First-principles data

compound	symmetry	case	method	total energy per atom referenced to zero strain [meV per atom]	average in-plane stress (σxx + σyy)/2 (tensile > 0) [GPa]
Sr3Sc2O6	No. 139	+1.2% isotropic strain within the (001) plane	r²SCAN+rVV10	3.262	2.883